Computed values

When Fm-3m Pd(100) on I41/amd YSi2(001), fit 3 is calculated with r2SCAN+rVV10, the work of separation is 4.32 J/m2, the d_min (film–substrate) is 2.18 angstrom and the work function of Pd minus that of YSi2 is 0.634 eV. When face-centered cubic Pt (100) deposited on tetragonal SrHCl (001) is calculated with r2SCAN+rVV10, the d_min (film–substrate) is 2.44 angstrom and the interfacial dipole is 1.26 eV. When cubic KMnF3 (110) covered by cubic InAs (110), fit 2 is calculated with r2SCAN+rVV10 with HSE06 band edges, the band offset VBM(InAs) − VBM(KMnF3) is 2.45 eV and the band offset CBM(InAs) − CBM(KMnF3) is -2.34 eV. We ran r²SCAN on Lu2Hf2Ti2Ga3N3 (space group Cmc2_1, orthorhombic) and found that its volume is 15 Å^3/atom.